DFT results

Task: estimate the r2SCAN result for Ag$_7$Cu$_3$(110) surface in P4mm (film 6.0 angstroms in thickness).
Answer: work function φ 4.40 eV

Task: estimate the MACE-MPA-0 (machine-learned potential) result for Fe$_4$CoPd$_2$Ni in I4/mmm.
Answer: cell volume per atom 12.8 A^3/atom